BPSG (Si28B6P4O75 model, Si:B:P = 14:3:2), one HF molecule, min.-energy site, 1 cell, d(center–nearest atom) = 2.58 Å in pristine glass, min. contact d(H···O) = 1.56 Å; r2SCAN+rVV10 (remark: not checked against measurements; the glass is a bond-switching model; for the intact gas, which may also react with the glass); solution energy (relative to the free gas, negative if bound): -0.90 eV; zero-point energy correction to the solution energy: 0.07 eV
α-quartz SiO2, iron at an interstitial site (Fe_i), N↑ − N↓ equivalent to 3 μB at q = +1 and 4 μB at q = 0, higher-lying local minimum at q = 0; r²SCAN (remark: the carrier changes its orbital on the way; such barriers missed their lab check, and real ones can be far lower); classical barrier for hole capture at charge state 0 (configuration-coordinate diagram): 2.09 eV